DFT results

We ran r²SCAN on interstitial Cu at the Σ5 (001) twist grain boundary in diamond-cubic Si (q = 0, areal solute density of 1 per 1.48 nm²) (remark: not checked against measurements) and found that its segregation energy from an interstitial site in bulk Si (negative if bound) (most stable site) is -0.57 eV.